Computed values

| compound | symmetry | method | lowest ω_opt(Γ) (< 0 if imaginary) [cm^-1] |
|---|---|---|---|
| KCd₄Sb₃ | P4/mmm | MACE-MPA-0 (machine-learned potential) | 21.54 |